r2SCAN+rVV10 run on Cs6MoP4 [P6_3mc, hexagonal] finished: mean Bader atomic volume of cesium = 39.4 Å^3, mean Bader atomic volume of molybdenum = 16.9 Å^3, mean Bader atomic volume of phosphorus = 39.0 Å^3
r²SCAN run on NbNi6In [P4/mmm, tetragonal] finished: mean Bader atomic volume of niobium = 12.1 Å^3, mean Bader atomic volume of nickel = 12.0 Å^3, mean Bader atomic volume of indium = 14.2 Å^3
r²SCAN run on Zr2Ti3S2 [C2/m] finished: mean Bader atomic volume of zirconium = 17.4 Å^3, mean Bader atomic volume of titanium = 13.7 Å^3, mean Bader atomic volume of sulfur = 19.4 Å^3
r²SCAN run on NpCr2Si2 [I4/mmm, tetragonal] finished: mean Bader atomic volume of neptunium = 20.7 Å^3, mean Bader atomic volume of chromium = 12.9 Å^3, mean Bader atomic volume of silicon = 19.1 Å^3
r²SCAN run on CaPdF4 [P21/c] finished: mean Bader atomic volume of calcium = 11.7 Å^3, mean Bader atomic volume of palladium = 14.9 Å^3, mean Bader atomic volume of fluorine = 13.7 Å^3
r²SCAN run on Ca2Pt3ZnAl4 [P-4m2, tetragonal] finished: mean Bader atomic volume of calcium = 13.6 Å^3, mean Bader atomic volume of platinum = 35.4 Å^3, mean Bader atomic volume of zinc = 19.9 Å^3, mean Bader atomic volume of aluminum = 8.5 Å^3
r²SCAN run on YTa3C4 [Cmmm] finished: mean Bader atomic volume of yttrium = 11.6 Å^3, mean Bader atomic volume of tantalum = 11.3 Å^3, mean Bader atomic volume of carbon = 12.7 Å^3
r2SCAN+rVV10 run on 1T'-WTe2 [P21/m] finished: mean Bader atomic volume of tungsten = 16.0 Å^3, mean Bader atomic volume of tellurium = 31.5 Å^3
r²SCAN run on Lu3TlC [Pm-3m, cubic] finished: mean Bader atomic volume of lutetium = 16.1 Å^3, mean Bader atomic volume of thallium = 41.4 Å^3, mean Bader atomic volume of carbon = 17.5 Å^3
r²SCAN run on LaAg3Au [I4mm, tetragonal] finished: mean Bader atomic volume of lanthanum = 23.0 Å^3, mean Bader atomic volume of silver = 21.1 Å^3, mean Bader atomic volume of gold = 25.0 Å^3
r²SCAN run on Mo2FeB2 [P4/mbm, tetragonal] finished: mean Bader atomic volume of molybdenum = 12.5 Å^3, mean Bader atomic volume of iron = 10.2 Å^3, mean Bader atomic volume of boron = 8.7 Å^3
r2SCAN+rVV10 run on FrAmPo2 [R-3m, rhombohedral] finished: mean Bader atomic volume of francium = 46.7 Å^3, mean Bader atomic volume of americium = 24.8 Å^3, mean Bader atomic volume of polonium = 53.4 Å^3
r²SCAN run on Sc4Rh2PtGa [R-3m] finished: mean Bader atomic volume of scandium = 10.5 Å^3, mean Bader atomic volume of rhodium = 24.6 Å^3, mean Bader atomic volume of platinum = 26.1 Å^3, mean Bader atomic volume of gallium = 22.0 Å^3
r²SCAN run on YAu4Ga2Al [R-3m, rhombohedral] finished: mean Bader atomic volume of yttrium = 15.3 Å^3, mean Bader atomic volume of gold = 24.0 Å^3, mean Bader atomic volume of gallium = 15.4 Å^3, mean Bader atomic volume of aluminum = 6.4 Å^3
r2SCAN+rVV10 run on Cr2IrTe6 [C2/m] finished: mean Bader atomic volume of chromium = 12.1 Å^3, mean Bader atomic volume of iridium = 20.1 Å^3, mean Bader atomic volume of tellurium = 31.0 Å^3
r²SCAN run on WRh8 [I4/mmm, tetragonal] finished: mean Bader atomic volume of tungsten = 12.4 Å^3, mean Bader atomic volume of rhodium = 14.1 Å^3